First-principles data

cubic BaPbFeNbO6 (No. 216); PBEsol+SOC (remark: doubtful: it includes the strain energy of another functional's geometry); excess enthalpy over a mechanical mixture of Fm-3m Ba2FeNbO6 and Fm-3m Pb2FeNbO6 -0.401 meV per atom